Computed values

With GGA-PBEsol, we obtain for Hf2ZrPb3O9 (Cm, monoclinic) a heat of formation of -2.56 eV atom⁻¹.
Calculations on CoAuLaGe2 (I-4m2, tetragonal) with GGA-PBEsol yield a heat of formation of -0.55 eV atom⁻¹.
Calculations on Ga4P3As (P-4m2) with SevenNet-l3i5 (machine-learned potential) yield a heat of formation of -0.40 eV atom⁻¹.
Calculations on Ta2LiKO6 (R3, rhombohedral) with SevenNet-0+D3(BJ) (machine-learned potential) yield a heat of formation of -2.72 eV atom⁻¹.